PET-MAD, by classical dynamics gives ZrCs2F6 (P-3m1) (element: F, temperature: 800, vacancies: 0) (remark: an upper limit) a log10 of F's tracer diffusion coefficient (or its upper limit) at 800 K in the perfect crystal, in dynamics under a universal potential of -8.34 cm²/s and a log10 of F's ionic conductivity (or its upper limit) at 800 K in the perfect crystal, in dynamics under a universal potential of -3.49 S/cm.
PET-MAD, by classical dynamics gives CdHgSrF6 (P3m1) (element: F, temperature: 800, vacancies: 0) a log10 of F's tracer diffusion coefficient (or its upper limit) at 800 K in the perfect crystal, in dynamics under a universal potential of -5.77 cm²/s and a log10 of F's ionic conductivity (or its upper limit) at 800 K in the perfect crystal, in dynamics under a universal potential of -0.45 S/cm.
PET-MAD, by classical dynamics gives InNaF4 (I41/amd) (element: F, temperature: 800, vacancies: 0) (remark: an upper limit, from simulated cells that differ widely) a log10 of F's tracer diffusion coefficient (or its upper limit) at 800 K in the perfect crystal, in dynamics under a universal potential of -5.81 cm²/s and a log10 of F's ionic conductivity (or its upper limit) at 800 K in the perfect crystal, in dynamics under a universal potential of -0.76 S/cm.
PET-MAD, by classical dynamics gives KPbF3 (R3c) (element: F, temperature: 800, vacancies: 0) a log10 of F's tracer diffusion coefficient (or its upper limit) at 800 K in the perfect crystal, in dynamics under a universal potential of -4.91 cm²/s, a log10 of F's ionic conductivity (or its upper limit) at 800 K in the perfect crystal, in dynamics under a universal potential of -0.08 S/cm and an activation energy of F's diffusion in the perfect crystal, in dynamics under a universal potential of 0.22 eV.
PET-MAD, by classical dynamics gives Ni2Ba3F14 (C2/m) (element: F, temperature: 800, vacancies: 0) (remark: an upper limit) a log10 of F's tracer diffusion coefficient (or its upper limit) at 800 K in the perfect crystal, in dynamics under a universal potential of -8.05 cm²/s and a log10 of F's ionic conductivity (or its upper limit) at 800 K in the perfect crystal, in dynamics under a universal potential of -2.99 S/cm.
PET-MAD, by classical dynamics gives ZrNa2F6 (P-1) (element: F, temperature: 800, vacancies: 0) (remark: an upper limit, from simulated cells that differ widely) a log10 of F's tracer diffusion coefficient (or its upper limit) at 800 K in the perfect crystal, in dynamics under a universal potential of -6.09 cm²/s and a log10 of F's ionic conductivity (or its upper limit) at 800 K in the perfect crystal, in dynamics under a universal potential of -1.05 S/cm.
PET-MAD, by classical dynamics gives KLaF4 (P4/mmm) (element: F, temperature: 800, vacancies: 0) (remark: an upper limit) a log10 of F's tracer diffusion coefficient (or its upper limit) at 800 K in the perfect crystal, in dynamics under a universal potential of -8.38 cm²/s and a log10 of F's ionic conductivity (or its upper limit) at 800 K in the perfect crystal, in dynamics under a universal potential of -3.19 S/cm.
PET-MAD, by classical dynamics predicts that Zn3Pb8F22 (P-1) (element: F, temperature: 800, vacancies: 0) has a log10 of F's tracer diffusion coefficient (or its upper limit) at 800 K in the perfect crystal, in dynamics under a universal potential of -5.68 cm²/s and a log10 of F's ionic conductivity (or its upper limit) at 800 K in the perfect crystal, in dynamics under a universal potential of -0.36 S/cm.